DFT results

I5 In1 Tl4 [Immm], (010)-oriented surface, 13.7 Å film by DFT-HSE06 -> conduction band minimum below the vacuum level 2.59 eV
K1 Li2 Sb1, (010) film, about 14 Å thick (on the ordered crystal's own axes), with Na for the outermost Li by DFT-r2SCAN -> conduction band minimum below the vacuum level 1.26 eV
Hf1 Pt1 Se6 Sn1, neutral antisite Se on the Pt sublattice in a sheet, 36-atom cell by DFT-HSE06 -> conduction band minimum below the vacuum level 4.86 eV
Co1 P1 Se1 [P2_1/c], (100)-oriented surface, 11.1 Å film by BEEF-vdW -> conduction band minimum below the vacuum level 4.89 eV
SrCa2O3 [P-3m1], (10-10) surface, 6.0 Å film by DFT-r2SCAN -> conduction band minimum below the vacuum level 1.10 eV
CmCl3 [P6_3/m], (0001)-oriented surface, 6.2 Å film by HISS -> conduction band minimum below the vacuum level 2.79 eV
In3Al2N2P3 [R3m], (11-20) surface, 5.7 Å film by DFT-PBEsol -> conduction band minimum below the vacuum level 4.55 eV
F6 Sb1 Tl1 [C2/m], (100)-oriented surface, 7.6 Å film by TASK -> conduction band minimum below the vacuum level 3.27 eV
Cd2 Se1 Te2 Zn1 [Cm], (010)-oriented surface, 8.8 Å film by DFT-PBEsol -> conduction band minimum below the vacuum level 3.88 eV
Pb1 Se2 Sr1 [R-3m], (11-20)-oriented surface, 4.4 Å film by DFT-PBEsol -> conduction band minimum below the vacuum level 2.35 eV
Cd1 Mg1 Te2 [Pmc2_1], (110)-oriented surface, 4.0 Å film by DFT-HSE06 -> conduction band minimum below the vacuum level 2.98 eV
Bi1 Br6 Cs1 Sr1 [P312], (11-20)-oriented surface, 7.6 Å film by DFT-r2SCAN -> conduction band minimum below the vacuum level 2.72 eV